Computed values

rev-vdW-DF2//r2SCAN+rVV10 run on fluorinated wurtzite ZnO(0001), with 5.6 bridging F per nm², after replacing 1.8 O per nm² by 2 F each, reaction O(surface) + F2(g) → 2 F(surface) + 1/2 O2(g), 1.08 nm² cell (remark: not checked against measurements; a rebuilt layer, which a real surface needn't reach; the polar slab has an unscreened field) finished: ΔE_r averaged over coverage from 0 to this value = -4.50 eV
rev-vdW-DF2 run on reaction Ti(N(CH3)2)2Cl* → Ti(N(CH3)2)2* + Cl* on Al-terminated Al3Ti(110) finished: length of the breaking Ti-Cl bond in the transition state = 3.39 Å, transition-state imaginary-mode wavenumber with immobile slab atoms, sign dropped = 46 1/cm, Bader charge on the adsorbate in the transition state (net) = -1.31 e, ZPE(TS) − ZPE(reactant state) = -0.03 eV
ωB97M-V//ωB97X-D3(BJ) run on gas-phase dissociation MoCpCl(CO)2⁺ → MoCl(CO)2 + Cp⁺ (remark: not checked against measurements; a ground state's spin is unsure) finished: dissociation energy (T = 0 K) = 5.28 eV
optB88-vdW//rev-vdW-DF2 run on NH2 adsorbed on Mo(110) precovered with 5.3 Cl per nm², 1.12 nm² cell (remark: the same calculation in rev-vdW-DF2 missed its lab check on clean surfaces) finished: reaction energy of formation from gaseous NH3 and gaseous H2 = -0.95 eV, ΔE_ads relative to the clean surface (positive = weaker adsorption) = 0.32 eV
r2SCAN+rVV10 run on m-ZrO2 (111) slab in vacuum (P21/c, 5 cation layers), 4 O_ads (peroxide)/49 Å² on each face (remark: not checked against measurements) finished: effective coordination number in cation layer 1 from the surface, averaged over both faces = 7.0, effective coordination number in cation layer 2 from the surface, averaged over both faces = 6.6, effective coordination number in cation layer 3 from the surface, averaged over both faces = 6.7
r2SCAN + SOC + Boltzmann transport with a constant mean free path run on Cs2Cu5Se4 (space group Cmcm), r2SCAN structure, axes a < c < b (remark: not checked against measurements) finished: transverse orbital magnetoresistance Δρ/ρ at Bλ = 100 T nm (averaged over three axes) = 1.7 %, transverse orbital magnetoresistance Δρ/ρ at Bλ = 1000 T nm (averaged over three axes) = 62 %, orbital magnetoresistance with field parallel to current (average of three axes, B times mean free path = 100 T nm) = 0.59 %, orbital magnetoresistance with field parallel to current (average of three axes, B times mean free path = 1000 T nm) = 11 %
a collision-limit estimate on ωB97M(2)//PBE0-D3(BJ) run on gas-phase reaction NbCl4I → NbCl4 + I (remark: not checked against measurements) finished: upper bound on log10(k∞/s⁻¹) at 200 °C = 0.6, upper bound on log10(k∞/s⁻¹) at 300 °C = 3.4, upper bound on log10(k∞/s⁻¹) at 400 °C = 5.3
PBEsol on r2SCAN geometries run on tantalum vacancy in amorphous Ta40W35Si25, sample mean, one value per site (remark: not checked against measurements; a learned potential made the glass; only 2 sites gave a value; sites were chosen for an easy hop of the host's atom) finished: jump barrier of a neighbouring Ta atom into the vacant site = 0.88 eV
r2SCAN+rVV10 run on NH2/NH3-terminated GaN(0001) (3:1 ratio, all surface Ga atoms capped), band of the symmetric N-H stretch of weakly hydrogen-bonded NH2 bonded to Ga (6 modes per cell), 1.0 nm² supercell (remark: the slab has an unscreened polarization field) finished: average interatomic distance in the bonds that stretch = 1.016 Å, Cartesian force constant of the bonded pair projected onto the bond axis = 40.1 eV/Å², H···N hydrogen bond distance = 2.37 Å
transition-state theory on optB88-vdW//r2SCAN+rVV10 run on bare ruthenium(0001), MoO2Cl2 adsorbed on a full inhibitor layer of (dimethylamino)trimethylsilane (bound by SiMe3(NMe2) → SiC5H14N* + ½ H2; 1.9 per nm²), 1.57 nm² supercell, gas pressure 10 Pa (remark: not checked against measurements; it binds more strongly between the inhibitors; with estimated vibrations) finished: log10 of the equilibrium fractional coverage of the molecular (non-dissociated) precursor state at 400 °C, ignoring its reactions = -6.9
r2SCAN-D4/SMD//B3LYP-D4 with no outer waters run on aqueous-phase association [VO(OH)3] + C2H2O4 ⇌ [VO(C2O4)(OH)(H2O)2], ligand, in any protonation state: oxalate (remark: not checked against measurements, and ωB97M-V/SMD's mean absolute error on binding constants is 8.1 log units) finished: base-10 logarithm of the equilibrium constant at 25 °C = 1.7
r2SCAN ΔSCF run on a-InGaZnO4 obtained at a quenching rate of 3 K ps⁻¹, O atom (of a hydroxyl; neighbours Ga at 1.88 Å (which has 4 O), In at 2.18 Å (6 O); H at 0.997 Å; 1.0 Å from the defect) at interstitial H (charge +1; as a hydroxyl; nearest metals Ga at 2.3 Å, In at 2.5 Å, In at 2.8 Å, In at 3.1 Å and Zn at 3.2 Å) (remark: a learned potential made the glass; without the cell's charged background, about 0.2 eV higher per unit of positive charge) finished: O 1s core-level shift (CLS) from the mean O binding energy in the pristine film = 1.24 eV
a mean-field microkinetic model on rev-vdW-DF2 (worse than guessing on published processes) run on thermal ALD recipe for PtSi (pulse order: Pt(CH3)2(CO)2, Si2H6) on PtSi(011) with Si surface termination (b < a < c cell), doses: 10 Pa for 2 s then 100 Pa for 10 s, with 5 s purges (remark: this model missed its lab check; growth from the precursor alone may be false; the model has no sink for the precursor's carbon, so any that stays limits growth; saturation is unsure, as dense layers rebuild the surface; by-products leave only because the model's crowding weakens their binding; unlimited, CVD-like growth from an endless supply of gas, with solid C favoured) finished: net areal density of Pt atoms added per cycle at 300 °C = 0.81 atoms/nm², net areal density of Si atoms added per cycle at 300 °C = 0.81 atoms/nm², net areal density of Pt atoms added per cycle at 400 °C = 5.1 atoms/nm², net areal density of Si atoms added per cycle at 400 °C = 5.0 atoms/nm²
r2SCAN run on amorphous phase of In-Ga-Zn-O with 1:3:6 cation stoichiometry, Zn atom (neighbours O at 1.85, 1.88 and 1.91 Å; nearest metal Zn at 3.04 Å; 2.62 Å from the defect) at an O vacancy (charge +2; the missing O was bonded to 1 Ga and 3 Zn; nearest metals Ga at 2.1 Å, Zn at 2.4 Å, Zn at 2.4 Å, Zn at 2.6 Å and Zn at 2.9 Å) (remark: such values missed their lab check; a learned potential made the glass; includes a lasting rearrangement of the glass) finished: ⁶⁷Zn quadrupole coupling constant (C_Q) = 58.7 MHz, asymmetry η_Q of the quadrupole coupling tensor = 0.10
LDA run on polar orthorhombic (Pca2_1) Hf0.5Zr0.5O2, Gd on 6.25% of cation sites, Ge on 3.12% of cation sites, compensating O vacancies on 1.56% of O sites, stress-free, one Zr15Hf14Gd2GeO63 SQS, homogeneous ferroelectric reversal along the tetragonal-mediated path (remark: not checked against measurements) finished: polarization switching barrier = 35.3 meV per formula unit, energy of the switched state relative to the initial state, with the dopant sites unchanged = 22.2 meV per formula unit, spontaneous polarization P_s (half the switched charge along c) = 47.8 μC/cm²
rev-vdW-DF2 run on an adlayer of NiCp on Ni/Si-terminated NiSi(010) (axes b < a < c), 1.16 nm² cell (remark: not checked against measurements) finished: E_form per adsorbate (mean, 0.9 nm⁻², reference states Ni(s), CH4(g), H2(g)) = 4.00 eV, E_form per adsorbate (mean, 1.7 nm⁻², reference states Ni(s), CH4(g), H2(g)) = 4.21 eV, E_form per adsorbate (mean, 2.6 nm⁻², reference states Ni(s), CH4(g), H2(g)) = 4.32 eV
PBE0-D3(BJ) on r2SCAN+rVV10 geometries run on Zn2SiO4 glass, reaction Si-O + HF → Si-F + H-O of one molecule with one Si-O bond, at a representative 1.63 Å Si–O bond, with the attacked Si coordinated by 4 O, and the leaving O by 1 Si and 2 Zn at 122° and 129° to that bond (remark: a learned potential made the glass; the molecule is no longer intact at the start) finished: calculated zone-center band gap of the supercell with the intact molecule next to the reaction site = 4.80 eV
r2SCAN+rVV10 run on brookite TiO2 with 2 Nd for Ti and 1 O vacancy in 16 formula units, lowest arrangement found, stress-free (remark: this method missed its lab check; the rutile cell is partly reconstructed; the rutile cell can't hold a distortion that may lower it; the brookite cell is partly reconstructed; these methods wrongly put other TiO2 phases below rutile; the brookite cell's phonons weren't tested) finished: ΔE vs. rutile = -54.2 meV per formula unit
HISS run on O-vacancy defect in a-In-Ga-Zn-O of metal composition In:Ga:Zn = 1:1:2 (atomic) (remark: a learned potential made the glass; leaves out levels buried in the valence band; some of its traps are shallow in r2SCAN, and may ionise in a larger cell) finished: standard deviation among sites of the filled Kohn-Sham defect level, charge state 0 = 0.40 eV
r2SCAN+rVV10//rev-vdW-DF2 run on *TaI5 + *SiI3 → *TaI4 + *SiI4 on Si-terminated TaSi2(10-12) (remark: the same calculation in rev-vdW-DF2 missed its lab check; close to its periodic image, so may depend on the cell's size; a lower path, on which other bonds change too, may exist; the barrier may be far too high, as the path may not begin at the reactant's lowest pose; further bonds break past the saddle) finished: transition-state energy relative to the separately adsorbed reactants = 0.87 eV
optB88-vdW//rev-vdW-DF2 run on formation of solid MoSi2 from MoO2Cl2(g), 2 Si2Cl6(g) and 5 H2(g) with release of 2 SiCl3OH(g) and 8 HCl(g) (remark: this method missed its lab check, putting depositions too far uphill) finished: ΔE_elec of reaction = 2.49 eV, ΔG_rxn (200 °C, each gas at 1 bar) = 1.12 eV, ΔG_rxn (300 °C, each gas at 1 bar) = 0.80 eV, ΔG_rxn (400 °C, each gas at 1 bar) = 0.48 eV
harmonic transition-state theory on r2SCAN+rVV10//rev-vdW-DF2 run on the reaction Mo(OH)* → Mo* + OH* on Si-terminated Mo5Si3(110) (remark: the same calculation in rev-vdW-DF2 missed its lab check on barriers; an earlier saddle may be higher) finished: 200 °C forward rate constant, log10(k/s⁻¹) = 2.3, 300 °C forward rate constant, log10(k/s⁻¹) = 4.0, 400 °C forward rate constant, log10(k/s⁻¹) = 5.3, base-10 logarithm of the per-site reverse rate constant in s⁻¹ at 300 °C and unit coverages = 11.3
LAK ΔSCF on r2SCAN geometries run on amorphous In-Ga-Zn oxide (In:Ga:Zn = 5:1:6), O atom (of a hydroxyl; neighbours Zn at 1.99 Å (which has 4 O), In at 2.28 Å (6 O), In at 2.38 Å (4 O); H at 0.975 Å; 0.97 Å from the defect) at interstitial H (charge -1; as a hydroxyl; nearest metals Zn at 2.4 Å, In at 2.6 Å, In at 2.8 Å, In at 2.9 Å and In at 3.1 Å) (remark: a learned potential made the glass; metals trap two of the electrons, and in HSE06 such forms are almost never as stable as charge +1; includes a lasting rearrangement of the glass; without the cell's charged background, about 0.2 eV higher per unit of positive charge) finished: O 1s core-level shift (CLS) from the mean O binding energy in the pristine film = 1.65 eV
r2SCAN+rVV10//rev-vdW-DF2 run on Si2 adsorbed on an aluminum-terminated γ-TiAl(110) slab (remark: the same calculation in rev-vdW-DF2 missed its lab check; the slab's lower magnetic state isn't used) finished: reaction energy of formation from gaseous SiH4 and gaseous H2 = -0.85 eV